Computed values

Si–N bond-breaking reaction between HF and SiF₃-NHSiH₃ (silicon nitride in the cluster approximation) under aqueous conditions, 1 additional explicit water molecule(s), etchant 1 mol/L, associative pathway / ωB97M-V/SMD//B3LYP-D4 (remark: this method missed its lab check; no saddle was found, so a constrained structure stands in for it) / E_elec rel. to isolated reactants (TS4, Si-N breaking): -43.9 kJ/mol